cubic Hg3MgSe4 (space group P-43m, no. 215) by DFT-r2SCAN → magnetic moment 0.0 μB/atom
tetragonal Ir2Ti2Pr (space group I4/mmm, no. 139) by DFT-r2SCAN (remark: 4f moments left out) → magnetic moment 0.0 μB/atom
HfIrZn (space group Cmcm) by DFT-r2SCAN → magnetic moment 0.0 μB/atom
monoclinic Ti4CO5 (space group C2, no. 5) by DFT-r2SCAN → magnetic moment 0.0 μB/atom